The (010) surface of PdNiGe2 (Pmn21) (5.6 Å film) was studied in optB86b-vdW, where its density of states within about 0.2 eV of the Fermi energy equals 0.663 states/eV per atom. The (001) facet of Au4Ag (Immm) (7.4 Å slab) was studied in PBE+D3(BJ), where its density of states within about 0.2 eV of the Fermi energy equals 0.291 states/eV per atom. The (010) facet of orthorhombic PtSi (7.2 Å slab) was studied in revPBE, where its density of states within about 0.2 eV of the Fermi energy equals 0.368 states/eV per atom. Within PBE, the (100) surface of MnP-type IrSi (Pnma) (8.4 Å film) is found to have a density of states within about 0.2 eV of the Fermi energy of 0.641 states/eV per atom. Within r2SCAN, the (110) surface of GaSnTe2 (P4/mmm) (12.2 Å film) is found to have a density of states within about 0.2 eV of the Fermi energy of 0.434 states/eV per atom. Within PBE, the (100) facet of LaIrSi3 (I4mm) (6.4 Å slab) (remark: doubtful) is found to have a density of states within about 0.2 eV of the Fermi energy of 0.382 states/eV per atom. Within PBE, the (100) facet of MnP-type NiGe (5.4 Å slab) (remark: doubtful) is found to have a density of states within about 0.2 eV of the Fermi energy of 0.666 states/eV per atom. The (010) facet of CoNiGeSi (Pmc21) (11.8 Å slab) was studied in PBEsol, where its density of states within about 0.2 eV of the Fermi energy equals 0.381 states/eV per atom.